Calculated properties

Si4O5N2 on Si(001), Si dangling bond (backed by three Si, a centre of the Pb family) near the interface, 0.9 Å into the Si from interface 1, total charge 0, reaction: Si-H + HF → Si-F + H2 by r²SCAN+rVV10 (remark: one path at one site in one model; not checked against measurements) -> saddle-point energy measured from the neutral passivated site and a gas-phase HF molecule at infinite separation 1.65 eV, product-state energy referenced to the isolated neutral passivated defect and gaseous HF -0.29 eV, total-energy change from separated reactants to separated products -0.80 eV
threefold-coordinated Si atom bonded to two Si and one O, close to the SiO2/Si(001) interface, 1.2 Å into the Si from interface 1, total charge 0, reaction: Si-H + HF → Si-F + H2 by r²SCAN (remark: one path at one site in one model; not checked against measurements) -> saddle-point energy measured from the neutral passivated site and a gas-phase HF molecule at infinite separation 0.98 eV, product-state energy referenced to the isolated neutral passivated defect and gaseous HF -1.37 eV, total-energy change from separated reactants to separated products -1.34 eV
Si_2O≡Si dangling bond near the interface in Si(001)/SiO2/HfO2, 0.5 Å into the Si from interface 4, the lower (001) face of Si against SiO2, total charge 0, reaction: among the atoms of Si-H + HF, a step that breaks Si-H, O-H and Hf-F and forms Si-F, Hf-H and H-H by RPBE (remark: one path at one site in one model; a more direct path may be much lower; not checked against measurements) -> saddle-point energy measured from the neutral passivated site and a gas-phase HF molecule at infinite separation 1.37 eV
Al-N3 dangling bond near the polar Al0.25Ga0.75N/Si3N4 interfaces, 0.7 Å into the Al0.25Ga0.75N from interface 1, the metal face, (0001), of Al0.25Ga0.75N against Si3N4, total charge 0, reaction: among the atoms of Al-H + HF, a step that breaks Al-H and N-H and forms H-H by HSE06 (remark: one path at one site in one model; a more direct path may be much lower; not checked against measurements) -> saddle-point energy measured from the neutral passivated site and a gas-phase HF molecule at infinite separation -0.26 eV